{"formula": "AlN(10-10), with one OH on each top Al and one H on each top N, after adsorbing 1.1 HF per nm²", "case": "reaction HF(g) → HF(surface, split or whole), 0.93 nm² cell", "xc": "HSE06//r²SCAN+rVV10", "remark": "not checked against measurements; a rebuilt layer, which a real surface needn't reach; the starting surface has a lower form", "mean reaction energy (from zero up to this coverage) [eV]": -2.21}
{"formula": "the aqueous oxidation of the Si-Si bond of Si(OSiH3)3-SiH3 (a cluster model of silicon under its native oxide) by HO2⁻", "case": "3 further explicit waters, etchant at 1 mol/L, multistep oxidation", "xc": "ωB97M-V/C-PCM//B3LYP-D4", "remark": "this method missed its lab check; no saddle was found, so a constrained structure stands in for it", "Gibbs energy of the first transition state relative to the separated reactants (Si-O forms, 25 °C) [kJ/mol]": 37.6}
{"formula": "ZnInGaO₄ (indium gallium zinc oxide)", "sg": "R3m, rhombohedral", "case": "S atom occupying an O lattice site, lattice site of multiplicity 3 and Wyckoff letter a, bonded to 1 Ga and 3 Zn, bond lengths averaging 1.98 Å", "xc": "HSE", "remark": "a further charge may be stable", "highest stable charge [e]": 6, "lowest stable charge [e]": 0.00}
{"formula": "wurtzite-structure (B4) CoO(0001) with 5.7 bridging OH per nm², standing in for the native oxide of cobalt", "case": "reaction RuCp2 → C10H9Ru* + H* (by C-H scission, and then H2O leaves to the gas, taking the surface's OH with it; RuCp2 = bis(cyclopentadienyl)ruthenium), at a gas pressure of 10 Pa, in a 1.40 nm² simulation cell", "xc": "transition-state theory on r²SCAN+rVV10", "remark": "this method missed its lab check on sticking probabilities; a higher saddle may lie on the way; an unconfirmed saddle; an upper limit; from a constrained structure, not a true saddle", "log10 of the net rate per site in s⁻¹, ignoring competing reactions (150 °C)": -2.7, "log10 of the net rate per site in s⁻¹, ignoring competing reactions (250 °C)": -1.5, "log10 of the net rate per site in s⁻¹, ignoring competing reactions (350 °C)": -0.7, "log10 of the net rate per site in s⁻¹, ignoring competing reactions (450 °C)": -0.1}
{"formula": "gaseous GeH2(OMe)2⁻", "case": "doublet, anion of: dimethoxygermane", "xc": "ωB97X-D3(BJ)", "remark": "the ion is at best metastable", "shortest Ge-H distance (center to ligand) [Å]": 1.558, "longest Ge-H distance (center to ligand) [Å]": 1.583, "Ge-O distance (center to ligand) [Å]": 1.954, "H-Ge-H angle [degrees]": 112, "smallest H-Ge-O angle [degrees]": 91, "largest H-Ge-O angle [degrees]": 94}
{"formula": "[Cu(C₂H₂N₃)(H₂O)₄]⁺(aq)", "case": "square pyramidal, doublet, ligand bound by 1 ring N; ligand, in any protonation state: 1,2,3-triazole", "xc": "B3LYP-D4/C-PCM with no outer waters", "highest harmonic wavenumber [cm-1]": 3836}
{"formula": "Si (silicon)", "case": "defect pair of Pt on a lattice site and O in an interstitial position, charge +1, spin 1/2, about Cs symmetry, nucleus: Si with 4 Si at 2.35 to 2.37 Å, 5.89 Å from the atom with the most spin, mean of 2 alike", "xc": "HSE", "remark": "probably depends on the cell's size", "net spin on the atom (in its Voronoi cell) [electrons]": 0.012, "net s spin on the atom (in its PAW sphere) [electrons]": 0.001, "net p spin on the atom (in its PAW sphere) [electrons]": 0.005}
{"formula": "gas-phase reaction vtms → Si(CH2)(CH3)(CHCH2) + CH4", "case": "vtms: vinyltrimethylsilane, SiC5H12", "xc": "transition-state theory on ωB97M(2)//PBE0-D3(BJ) with Lindemann falloff", "remark": "the same calculation in ωB97M-V missed its lab check on main-group rates", "log10 of the rate constant in s⁻¹ (300 °C, in 100 Pa of N2)": -20.6}
{"formula": "Ru grown pseudomorphically on the clean TaC(100) surface", "case": "1 ML", "xc": "r²SCAN+rVV10", "work function [eV]": 3.68, "shortest distance from the first layer to substrate C [Å]": 1.90, "Bader charge per atom of the first layer [e]": -0.27, "magnitude of the top layer's Hirshfeld spin moment per atom [μB]": 0.00, "top layer's d-band centre relative to the Fermi level [eV]": -1.03}
{"formula": "α-cristobalite SiO₂(101) at a surface fluorine density of 4.9 nm⁻²", "case": "etch step (*O)3SiF + CF3(g) → (*O)2SiF• + *OCF3 (CF3• breaking the Si-O back bond, from the O side), cell area 1.63 nm²", "xc": "r²SCAN+rVV10", "remark": "not checked against measurements; other bonds change too", "reaction energy (from the separated reactants to the product) [eV]": 0.53}
{"formula": "AlCl₃ adsorption complex on hydroxylated rutile SnO₂(110) (4.7 terminal OH/nm², 4.7 bridging OH/nm²)", "case": "coverage 0.78 × 10¹⁴ cm⁻², molecular state", "xc": "RPA@PBEsol//r²SCAN+rVV10", "remark": "not checked against measurements; depends on the slab's thickness; counts from the monomer, though the vapour can be largely dimers; a bond of the surface opens", "adsorption energy (negative if bound) [eV]": -2.01}
{"formula": "clean (110) surface of RuAl", "case": "N atom (bonded to 2 C and Ti, and to Ru of the surface; one of 2 alike) of intact adsorbed Ti(NMe2)4, θ = 1.00 nm⁻²", "xc": "r²SCAN on r²SCAN+rVV10 geometries", "Bader charge of N (ground state) [e]": -1.19, "Bader charge of N (with the core hole, counting its charge) [e]": -1.18, "adsorbate's gain of Bader electrons with the core hole (which overstates the charge transfer)": 0.65}